First-principles data

Calculations on FeRh$_5$Ga$_4$ (space group R-3m, #166) (gap: HSE06, wavelength: 365, period: 100, width: 30, height: 150) with r²SCAN, with independent particles yield a Re(ñ) of the film at 365 nm of 2.57 and a film k at 365 nm of 2.77.
Calculations on Ti$_4$CNS$_2$ (space group P-3m1, #164) with Meep, on r²SCAN yield an extinction ratio of the wire grid at 365 nm of 19.8 dB and a wire-grid polarizer transmittance at 365 nm of 67 %.
Calculations on Na$_3$CuO$_2$ (space group Ibam, #72) with r2SCAN yield a magnetic moment per atom of 0.00 μ_B/atom.
Calculations on Cd2Ge2As3P (space group C2) with HSE06 yield a theoretical VBM–CBM gap of 0.74 eV.